Al7BN8 in Cm, Be on B's site, an ordered alloy by r2SCAN -> distance from the Be atom to its nearest neighbour, N (charge 0) 1.69 Å, displacement of the Be atom from the lattice site (charge 0) 0.44 Å
ScAl₇N₈ in Cm, No. 8, Be incorporated on the Sc sublattice (Be_Sc), chemically ordered alloy by DD-RSH-CAM -> distance from the Be atom to its nearest neighbour, N (charge +1) 1.68 Å, displacement of the Be atom from the lattice site (charge +1) 0.50 Å, distance from the Be atom to its nearest neighbour, N (charge 0) 1.71 Å, displacement of the Be atom from the lattice site (charge 0) 0.38 Å, distance from the Be atom to its nearest neighbour, N (charge -1) 1.82 Å, displacement of the Be atom from the lattice site (charge -1) 0.06 Å
beta-Si₃N₄ in P6₃/m, No. 176, Be incorporated on the Si sublattice (Be_Si) by r2SCAN -> distance from the Be atom to its nearest neighbour, N (charge 0) 1.72 Å, displacement of the Be atom from the lattice site (charge 0) 0.01 Å, distance from the Be atom to its nearest neighbour, N (charge -1) 1.71 Å, displacement of the Be atom from the lattice site (charge -1) 0.07 Å, distance from the Be atom to its nearest neighbour, N (charge -2) 1.73 Å, displacement of the Be atom from the lattice site (charge -2) 0.01 Å
c-BN, Be incorporated on the B sublattice (Be_B) by HSE06 -> distance from the Be atom to its nearest neighbour, N (charge 0) 1.63 Å, displacement of the Be atom from the lattice site (charge 0) 0.03 Å, distance from the Be atom to its nearest neighbour, N (charge -1) 1.65 Å, displacement of the Be atom from the lattice site (charge -1) 0.00 Å